r2SCAN+rVV10 gives tetragonal ZrMoN (No. 129) a density of 8.33 g cm⁻³, a formation energy ΔE<sub>cp</sub> relative to the most competing phases of 30 meV atom⁻¹, an energy of cohesion of 6.92 eV per atom and an electronic density of states at the Fermi level N(E<sub>F</sub>) of 0.39 per eV per atom.
r2SCAN gives orthorhombic Y<sub>3</sub>Ni<sub>6</sub>Zn<sub>5</sub> (No. 71) a formation energy of -0.38 eV per atom.
the study of a defect in HSE06 (with r2SCAN's lattice and size correction) gives La<sub>Mg</sub> in monoclinic Bi<sub>2</sub>MgO<sub>4</sub> (No. 12) an acceptor transition level of the defect above the valence band maximum (HSE06) of 3.16 eV, a deepest defect level from the nearest band edge (HSE06) of 0.15 eV and a La donor level below the conduction band minimum (HSE06) of 0.15 eV.
HSE06 gives rhombohedral Al<sub>2</sub>S<sub>3</sub> (No. 167) a calculated band gap of 3.37 eV. Experimentally, Al2S3 (P61) has a band gap of 4.1 eV.